Q: What does transition-state theory on rev-vdW-DF2//r²SCAN+rVV10 (no better than guessing on published processes) give for the initial uptake of bis(cyclopentadienyl)ruthenium after the inhibitor acetylacetone (enol) (100 Pa; a layer with a one-molecule gap in each cell wherever it stays) on bare Ru(0001) vs. methylated a-SiO2 as a SiOCH model (2.8 nm⁻² Si-CH3, 1.4 nm⁻² OH) (precursor at 10 Pa) (remark: this method missed its lab check on sticking probabilities; first steps on ideal surfaces, not a film's selectivity; one patch of a glass that a learned potential made; the slab may have a lower form; this approach missed its lab check on selectivity; uptake on Ru(0001) may be too high; uptake on SiOCH may be too low)?
A: The log10 of the Ru(0001)/SiOCH uptake rate ratio at 150 °C is 22.3, the log10 of the Ru(0001)/SiOCH uptake rate ratio at 250 °C is 17.2 and the log10 of the Ru(0001)/SiOCH uptake rate ratio at 350 °C is 14.0.